First-principles data

Q: What does r2SCAN+rVV10//rev-vdW-DF2 give for hydrogen transfer from adsorbed SiHF to the Si-terminated (10-11) surface of hexagonal MoSi2 to form adsorbed SiF (remark: the same calculation in rev-vdW-DF2 missed its lab check; an earlier saddle may be higher; no saddle was found on the path)?
A: The proposed-path barrier height above the adsorbed initial state is 0.06 eV.

Q: What does rev-vdW-DF2 give for loss of one H atom from adsorbed SiH2Br2 to the surface, forming SiHBr2* and H*, on Si-terminated TiSi2 (C54) (111) (remark: this method missed its lab check; no saddle, as the path falls straight to the products; the top lies below the separated reactants or products)?
A: The proposed-path barrier height above the adsorbed initial state is -0.02 eV and the maximum energy along the proposed reaction path, relative to the gas-phase reactant is -0.61 eV.

Q: What does optB88-vdW//rev-vdW-DF2 give for the decomposition of adsorbed Al(CH3CH(CH2)CH3)2Cl to adsorbed Al(CH3CH(CH2)CH3)Cl and adsorbed CH3CH(CH2)CH3 on the Al-terminated (110) surface of γ-TiAl (remark: the same calculation in rev-vdW-DF2 missed its lab check; no saddle, as the path falls straight to the products; the top lies below the separated reactants or products)?
A: The proposed-path barrier height above the adsorbed initial state is -0.11 eV and the maximum energy along the proposed reaction path, relative to the gas-phase reactant is -1.68 eV.

Q: What does rev-vdW-DF2 give for the elementary step SiI2CH2CHCH2* → CH2CHCH2* + SiI2* on NiSi(111) with mixed Ni/Si termination (remark: this method missed its lab check; no saddle was found on the path)?
A: The proposed-path barrier height above the adsorbed initial state is 1.32 eV.

Task: estimate the RPBE//rev-vdW-DF2 result for Al(CH3)I* → AlI* + CH3* on Mo(110) (remark: an adsorbate has partly split; a pose with a barely broken bond is lower; no saddle, as the path falls straight to the products).
Answer: proposed-path barrier height above the adsorbed initial state 1.15 eV

Q: What does optB88-vdW//rev-vdW-DF2 give for the reaction Ru(CH3NC(CH2)NCH3)(Me-amd)* → Ru(Me-amd)* + CH3NC(CH2)NCH3* on Ru(10-11) (Me-amd: N,N'-dimethylacetamidinate) (remark: the same calculation in rev-vdW-DF2 missed its lab check; no saddle was found on the path)?
A: The proposed-path barrier height above the adsorbed initial state is 1.89 eV.

Q: What does optB88-vdW//rev-vdW-DF2 give for the surface reaction O3* → O2* + O* on the (111) face of iridium at an initial methylcyclopentadienyl (MeCp) coverage of 1.2 nm⁻² (simulation cell of 1.61 nm² in the surface plane) (remark: the same calculation in rev-vdW-DF2 missed its lab check on clean surfaces' barriers; an adsorbed state may be short-lived; it may split as it lands; no saddle, as the path falls straight to the products; the top lies below the separated reactants or products)?
A: The proposed-path barrier height above the adsorbed initial state is -0.03 eV.

Task: estimate the optB88-vdW//rev-vdW-DF2 result for the decomposition of surface-bound Mo(CO)4 to surface-bound Mo(CO)3 and CO on silicon-terminated Mo3Si(110) (remark: the same calculation in rev-vdW-DF2 missed its lab check; no saddle, as the path falls straight to the products).
Answer: proposed-path barrier height above the adsorbed initial state 0.40 eV

Q: What does rev-vdW-DF2 give for the reaction Ni(cyclo[C(CHCH3)CHCHCHCH])(EtCp)* → Ni(EtCp)* + cyclo[C(CHCH3)CHCHCHCH]* on Al/Ni-terminated NiAl(110) (remark: this method missed its lab check; no saddle, as the path falls straight to the products)?
A: The proposed-path barrier height above the adsorbed initial state is 0.18 eV.

Q: What does RPBE//rev-vdW-DF2 give for the reaction AlH3(N(CH3)3)* → AlH3* + N(CH3)3* on Al-terminated θ-CuAl2(001) precovered with 2.2 dmap per nm² (1.83 nm² cell, dmap: 1-dimethylamino-2-propoxide) (remark: the surface itself rearranges; no saddle, and the path may rise further; the reactant is unbound in this method, so this means little; the top lies below the separated reactants or products)?
A: The proposed-path barrier height above the adsorbed initial state is -0.33 eV.

Q: What does RPBE//rev-vdW-DF2 give for the reaction PH2* → PH* + H* on Rh(211) (remark: no saddle, as the path falls straight to the products)?
A: The proposed-path barrier height above the adsorbed initial state is 0.40 eV.

Q: What does r2SCAN+rVV10//rev-vdW-DF2 give for the reaction SiClN(CH3)2* → SiN(CH3)2* + Cl* on Si-terminated MnP-type RhSi(011) (axes b < a < c) (remark: the same calculation in rev-vdW-DF2 missed its lab check; no saddle, as the path falls straight to the products)?
A: The proposed-path barrier height above the adsorbed initial state is 0.45 eV.

Task: estimate the optB88-vdW//rev-vdW-DF2 result for the reaction AlH(CH3)2Cl* → Al(CH3)2Cl* + H* on Al-terminated Al3Ti(110) (remark: the same calculation in rev-vdW-DF2 missed its lab check; no saddle was found on the path; the top lies below the separated reactants or products).
Answer: proposed-path barrier height above the adsorbed initial state 0.09 eV

Task: estimate the rev-vdW-DF2 result for the formation of Al(CH3CH(CH2)CH3)2* and CH3CH(CH2)CH3* from Al(CH3CH(CH2)CH3)3* on the IrAl(110) slab with both Al and Ir in the terminating layer (remark: this method missed its lab check; no saddle, as the path falls straight to the products; the top lies below the separated reactants or products).
Answer: proposed-path barrier height above the adsorbed initial state -0.06 eV and maximum energy along the proposed reaction path, relative to the gas-phase reactant -1.85 eV

Task: estimate the rev-vdW-DF2 result for the bond-breaking step that turns adsorbed AlH(CH3)2Cl into adsorbed AlH(CH3)2 plus chlorine adatom on Al/Sc-terminated Al3Sc(111) (remark: this method missed its lab check; no saddle, as the path falls straight to the products).
Answer: proposed-path barrier height above the adsorbed initial state 0.12 eV

Q: What does RPBE//rev-vdW-DF2 give for the reaction Al(C2H5)2(EtCp)* → Al(C2H5)2* + (EtCp)* on Al-terminated RuAl(100) (remark: no saddle, and the path may rise further)?
A: The proposed-path barrier height above the adsorbed initial state is 0.00 eV and the maximum energy along the proposed reaction path, relative to the gas-phase reactant is 0.10 eV.

Task: estimate the rev-vdW-DF2 result for the bond-breaking step that turns adsorbed Ti(NH2)I3 into adsorbed Ti(NH2)I2 plus iodine adatom on N/Ti-terminated TiN(100) (remark: this method missed its lab check; no saddle was found on the path).
Answer: proposed-path barrier height above the adsorbed initial state 0.68 eV

Task: estimate the optB88-vdW//rev-vdW-DF2 result for the reaction O2* → 2 O* on Ru/Si-terminated CsCl-type RuSi(110) (remark: the same calculation in rev-vdW-DF2 missed its lab check; it probably has a faster way to split; no saddle was found on the path).
Answer: proposed-path barrier height above the adsorbed initial state 0.00 eV and maximum energy along the proposed reaction path, relative to the gas-phase reactant -1.65 eV

Task: estimate the rev-vdW-DF2 result for the decomposition of surface-bound SiHCH2CHCH2 to surface-bound CH2CHCH2 and SiH on silicon-terminated NiSi2(111) (remark: this method missed its lab check; no saddle, as the path falls straight to the products).
Answer: proposed-path barrier height above the adsorbed initial state 0.64 eV

Q: What does optB88-vdW//rev-vdW-DF2 give for Mo(NH)(PF3)* → Mo(NH)* + PF3* on the Mo/N-terminated β-Mo2N(001) surface (remark: the same calculation in rev-vdW-DF2 missed its lab check; an earlier saddle may be higher; no saddle was found on the path; further bonds break past the saddle)?
A: The proposed-path barrier height above the adsorbed initial state is 0.69 eV.

Q: What does rev-vdW-DF2 give for the Ta(NH)Cl3*-to-Ta(HCl)NCl2* step on an ε-TaN(10-11) slab terminated by N atoms (remark: this method missed its lab check; no saddle, and the path may rise further)?
A: The proposed-path barrier height above the adsorbed initial state is 1.77 eV.

Q: What does optB88-vdW//rev-vdW-DF2 give for the reaction Co(acac)3* → Co(acac)2* + acac* on Co/Si-terminated CoSi(100) (acac: acetylacetonate) (remark: the same calculation in rev-vdW-DF2 missed its lab check; no saddle, and the path may rise further)?
A: The proposed-path barrier height above the adsorbed initial state is 0.84 eV and the maximum energy along the proposed reaction path, relative to the gas-phase reactant is -1.48 eV.

Task: estimate the rev-vdW-DF2 result for dissociation of adsorbed WOF3 into WOF2* and F* on Si-terminated t-WSi2(112) (tetragonal) (remark: this method missed its lab check; no saddle, as the path falls straight to the products; the top lies below the separated reactants or products).
Answer: proposed-path barrier height above the adsorbed initial state -0.08 eV